DFT results

MS2 run on AgMgInS3 [Cm] (remark: doubtful: it includes the strain energy of another functional's geometry) finished: formation energy from the elements = -0.8 eV/atom
MS-PBEl run on tetragonal ZrGeTe [P4/nmm] finished: formation energy from the elements = -0.9 eV/atom
PET-OMat-S (machine-learned potential) run on cubic ZrPd2Mg [Fm-3m] finished: formation energy from the elements = -0.7 eV/atom
r²SCAN run on InGaAlAs3 [C2221] finished: formation energy from the elements = -0.5 eV/atom
WC run on cubic LaYAg2 [Fm-3m] (remark: doubtful: it includes the strain energy of another functional's geometry) finished: formation energy from the elements = -0.3 eV/atom
BLYP run on rhombohedral MgSc2HfO6 [R-3] finished: formation energy from the elements = -3.4 eV/atom
TM run on monoclinic ordered ZrTa0.5Nb0.5O4F [P2] finished: formation energy from the elements = -3.2 eV/atom
r²SCAN run on orthorhombic ordered Zn0.5Cd0.5Ti2O5 [Amm2] finished: formation energy from the elements = -2.8 eV/atom